Formula	Space group	Functional	Result
BiCuS$_{2}$	Pm	r2SCAN shifted to the HSE06 gap	refractive index n (λ → ∞) 3.34; high-frequency dielectric constant 11.1; refractive index at a wavelength of 589 nm 4.30; optical anisotropy Δn in the long-wavelength limit 0.440; optical birefringence at 589 nm 0.586; lowest photon energy with direct absorption coefficient α$_{dir}$ ≥ 1 μm⁻¹ 1.46 eV
SmTbS$_{3}$	Pnma	r2SCAN shifted to the HSE06 gap	refractive index n (λ → ∞) 2.65; high-frequency dielectric constant 7.00; refractive index at a wavelength of 589 nm 2.87; optical anisotropy Δn in the long-wavelength limit 0.034; optical birefringence at 589 nm 0.031; lowest photon energy with direct absorption coefficient α$_{dir}$ ≥ 1 μm⁻¹ 2.04 eV
C$_{16}$H$_{11}$Cl$_{2}$NO$_{4}$	P-1	r2SCAN+rVV10 shifted to the HSE06 gap	refractive index n (λ → ∞) 1.83; high-frequency dielectric constant 3.35; refractive index at a wavelength of 589 nm 1.90; optical anisotropy Δn in the long-wavelength limit 0.300; optical birefringence at 589 nm 0.363; ν$_{d}$ 15
Ba$_{3}$CeHf$_{2}$O$_{9}$	P-3m1	r2SCAN shifted to the HSE06 gap	refractive index n (λ → ∞) 2.00; high-frequency dielectric constant 4.00; refractive index at a wavelength of 589 nm 2.04; optical anisotropy Δn in the long-wavelength limit 0.003; optical birefringence at 589 nm 0.003; ν$_{d}$ 36
Cs2TiH4F10	P21/c	r2SCAN shifted to the HSE06 gap	refractive index n (λ → ∞) 1.45; high-frequency dielectric constant 2.11; refractive index at a wavelength of 589 nm 1.46; optical anisotropy Δn in the long-wavelength limit 0.044; optical birefringence at 589 nm 0.045; ν$_{d}$ 68
C$_{12}$H$_{8}$Cl$_{2}$CoN$_{4}$	Fdd2	r2SCAN+rVV10 shifted to the HSE06 gap	refractive index n (λ → ∞) 1.78; high-frequency dielectric constant 3.17; refractive index at a wavelength of 589 nm 1.82; optical anisotropy Δn in the long-wavelength limit 0.312; optical birefringence at 589 nm 0.342; ν$_{d}$ 26
LiAg$_{3}$O$_{2}$	Ibam	r2SCAN shifted to the HSE06 gap	refractive index n (λ → ∞) 2.51; high-frequency dielectric constant 6.29; refractive index at a wavelength of 589 nm 2.74; optical anisotropy Δn in the long-wavelength limit 0.061; optical birefringence at 589 nm 0.101; lowest photon energy with direct absorption coefficient α$_{dir}$ ≥ 1 μm⁻¹ 2.41 eV
Mn$_{5}$Nb(PO$_{4}$)$_{6}$	P1	r2SCAN+U shifted to the HSE06 gap	refractive index n (λ → ∞) 1.80; high-frequency dielectric constant 3.23; refractive index at a wavelength of 589 nm 1.85; optical anisotropy Δn in the long-wavelength limit 0.087; optical birefringence at 589 nm 0.102; ν$_{d}$ 14
Ba(OH)Br (barium hydroxide bromide)	Pnma	r2SCAN shifted to the HSE06 gap	refractive index n (λ → ∞) 1.75; high-frequency dielectric constant 3.07; refractive index at a wavelength of 589 nm 1.78; optical anisotropy Δn in the long-wavelength limit 0.039; optical birefringence at 589 nm 0.043; ν$_{d}$ 40
Li$_{2}$TeCl$_{6}$	P-31m	r2SCAN+rVV10 shifted to the HSE06 gap	refractive index n (λ → ∞) 2.12; high-frequency dielectric constant 4.49; refractive index at a wavelength of 589 nm 2.24; optical anisotropy Δn in the long-wavelength limit 0.064; optical birefringence at 589 nm 0.066; ν$_{d}$ 11
C$_{22}$H$_{12}$N$_{2}$O$_{2}$S	P-1	r2SCAN+rVV10 shifted to the HSE06 gap	refractive index n (λ → ∞) 2.16; high-frequency dielectric constant 4.65; refractive index at a wavelength of 589 nm 2.93; optical anisotropy Δn in the long-wavelength limit 0.777; optical birefringence at 589 nm 1.834; lowest photon energy with direct absorption coefficient α$_{dir}$ ≥ 1 μm⁻¹ 1.60 eV
SrPbSiS$_{4}$	P2$_{1}$/m	r2SCAN+rVV10 shifted to the HSE06 gap	refractive index n (λ → ∞) 2.45; high-frequency dielectric constant 6.00; refractive index at a wavelength of 589 nm 2.59; optical anisotropy Δn in the long-wavelength limit 0.097; optical birefringence at 589 nm 0.120; ν$_{d}$ 13
K$_{2}$MgHfSe$_{4}$	P2/m	r2SCAN+rVV10 shifted to the HSE06 gap	refractive index n (λ → ∞) 2.43; high-frequency dielectric constant 5.93; refractive index at a wavelength of 589 nm 2.54; optical anisotropy Δn in the long-wavelength limit 0.221; optical birefringence at 589 nm 0.276; lowest photon energy with direct absorption coefficient α$_{dir}$ ≥ 1 μm⁻¹ 1.83 eV
Cs$_{2}$TiOF$_{4}$	Cmcm	r2SCAN shifted to the HSE06 gap	refractive index n (λ → ∞) 1.55; high-frequency dielectric constant 2.41; refractive index at a wavelength of 589 nm 1.57; optical anisotropy Δn in the long-wavelength limit 0.093; optical birefringence at 589 nm 0.100; ν$_{d}$ 60
Ba2AuN	R-3m	r2SCAN+rVV10 shifted to the HSE06 gap	refractive index n (λ → ∞) 3.24; high-frequency dielectric constant 10.5; refractive index at a wavelength of 589 nm 3.89; optical anisotropy Δn in the long-wavelength limit 0.023; optical birefringence at 589 nm 0.597; lowest photon energy with direct absorption coefficient α$_{dir}$ ≥ 1 μm⁻¹ 1.12 eV
RbNa$_{2}$NpO$_{5}$	Immm	r2SCAN shifted to the HSE06 gap+SOC	refractive index n (λ → ∞) 1.87; high-frequency dielectric constant 3.49; refractive index at a wavelength of 589 nm 1.93; optical anisotropy Δn in the long-wavelength limit 0.044; optical birefringence at 589 nm 0.023; ν$_{d}$ 16
Sr(HSeO$_{3}$)$_{2}$ (strontium hydrogen selenite)	P-1	r2SCAN+rVV10 shifted to the HSE06 gap	refractive index n (λ → ∞) 1.76; high-frequency dielectric constant 3.11; refractive index at a wavelength of 589 nm 1.79; optical anisotropy Δn in the long-wavelength limit 0.140; optical birefringence at 589 nm 0.149; ν$_{d}$ 41
TlNbOI$_{4}$	C2	r2SCAN+rVV10 shifted to the HSE06 gap	refractive index n (λ → ∞) 2.79; high-frequency dielectric constant 7.81; refractive index at a wavelength of 589 nm 2.64; optical anisotropy Δn in the long-wavelength limit 0.578; optical birefringence at 589 nm 0.414; lowest photon energy with direct absorption coefficient α$_{dir}$ ≥ 1 μm⁻¹ 1.28 eV
RbHgFe$_{2}$Br$_{8}$	P-1	r2SCAN+U+rVV10 shifted to the HSE06 gap	refractive index n (λ → ∞) 1.97; high-frequency dielectric constant 3.87; refractive index at a wavelength of 589 nm 2.07; optical anisotropy Δn in the long-wavelength limit 0.033; optical birefringence at 589 nm 0.127; lowest photon energy with direct absorption coefficient α$_{dir}$ ≥ 1 μm⁻¹ 1.92 eV
LiAg$_{2}$Cl$_{4}$	Imma	r2SCAN shifted to the HSE06 gap	refractive index n (λ → ∞) 2.82; high-frequency dielectric constant 7.93; refractive index at a wavelength of 589 nm 1.15; optical anisotropy Δn in the long-wavelength limit 0.381; optical birefringence at 589 nm 0.867; lowest photon energy with direct absorption coefficient α$_{dir}$ ≥ 1 μm⁻¹ 0.96 eV
MnGa$_{2}$Br$_{6}$Cl$_{2}$	C2/m	r2SCAN+U+rVV10 shifted to the HSE06 gap	refractive index n (λ → ∞) 1.85; high-frequency dielectric constant 3.41; refractive index at a wavelength of 589 nm 1.89; optical anisotropy Δn in the long-wavelength limit 0.064; optical birefringence at 589 nm 0.070; ν$_{d}$ 29
Cs$_{2}$ReBrCl$_{5}$	I4mm	r2SCAN+rVV10 shifted to the HSE06 gap	refractive index n (λ → ∞) 1.86; high-frequency dielectric constant 3.46; refractive index at a wavelength of 589 nm 1.91; optical anisotropy Δn in the long-wavelength limit 0.036; optical birefringence at 589 nm 0.048; ν$_{d}$ 20
LiCoFeO$_{4}$	Imma	r2SCAN+U shifted to the HSE06 gap	refractive index n (λ → ∞) 2.39; high-frequency dielectric constant 5.70; refractive index at a wavelength of 589 nm 2.53; optical anisotropy Δn in the long-wavelength limit 0.127; optical birefringence at 589 nm 0.169; ν$_{d}$ 11
Mg3BiSb	P21/m	r2SCAN+rVV10 shifted to the HSE06 gap	refractive index n (λ → ∞) 3.22; high-frequency dielectric constant 10.3; refractive index at a wavelength of 589 nm 4.04; optical anisotropy Δn in the long-wavelength limit 0.090; optical birefringence at 589 nm 0.329; lowest photon energy with direct absorption coefficient α$_{dir}$ ≥ 1 μm⁻¹ 1.43 eV